Task: estimate the PBEsol on HSE06 geometries result for Fe_Hf in monoclinic hafnium(IV) oxide (P2_1/c) (charge 0, spin 2, about C1 symmetry) (remark: the ground state is unsure).
Answer: total net spin on iron atoms 3.29 electrons, total net spin on hafnium atoms 0.05 electrons and total net spin on oxygen atoms 0.65 electrons

Q: What does HSE06 give for Fe_i in wurtzite gallium mononitride (P6_3mc) (charge +2, spin 2, about Cs symmetry)?
A: The total net spin on iron atoms is 3.42 electrons, the total net spin on gallium atoms is 0.04 electrons and the total net spin on nitrogen atoms is 0.54 electrons.

Task: estimate the r2SCAN on HSE06 geometries result for Fe_In in bixbyite diindium trioxide (Ia-3) (charge +1, spin 2, on the In site with 6 O at a mean 2.19 Å, about C2 symmetry).
Answer: total net spin on iron atoms 3.54 electrons, total net spin on indium atoms 0.04 electrons and total net spin on oxygen atoms 0.42 electrons

Q: What does HSE06 give for the (Ga_Si–Fe_i) defect complex in diamond cubic elemental silicon (Fd-3m) (charge 0, spin 3/2, about C3v symmetry)?
A: The total net spin on iron atoms is 2.80 electrons, the total net spin on gallium atoms is 0.03 electrons and the total net spin on silicon atoms is 0.18 electrons.

Q: What does HSE06 give for Fe_Si in sinoite (disilicon dinitride oxide) (charge 0, spin 2, about C1 symmetry)?
A: The total net spin on iron atoms is 3.56 electrons, the total net spin on nitrogen atoms is 0.20 electrons, the total net spin on oxygen atoms is 0.15 electrons and the total net spin on silicon atoms is 0.09 electrons.

Q: What does HSE06 give for Fe_i in alpha-quartz silicon(IV) oxide (P3_221) (charge +1, spin 3/2, about C2 symmetry)?
A: The total net spin on iron atoms is 2.91 electrons, the total net spin on oxygen atoms is 0.10 electrons and the total net spin on silicon atoms is -0.01 electrons.

Task: estimate the HSE06 result for Fe_Zr in monoclinic zirconium(IV) oxide (P2_1/c) (charge 0, spin 2, about C1 symmetry) (remark: the ground state is unsure).
Answer: total net spin on iron atoms 3.74 electrons, total net spin on oxygen atoms 0.23 electrons and total net spin on zirconium atoms 0.04 electrons

Q: What does HSE06 give for Fe_Ti in anatase titanium(IV) oxide (charge +1, spin 3/2, about D2d symmetry) (remark: a lower, rearranged state exists)?
A: The total net spin on iron atoms is 2.88 electrons, the total net spin on oxygen atoms is 0.08 electrons and the total net spin on titanium atoms is 0.04 electrons.

Q: What does r2SCAN on HSE06 geometries give for Fe_Sn in rutile tin(IV) oxide (P4_2/mnm) (charge -1, spin 5/2, about D2h symmetry)?
A: The total net spin on iron atoms is 4.23 electrons, the total net spin on oxygen atoms is 0.73 electrons and the total net spin on tin atoms is 0.04 electrons.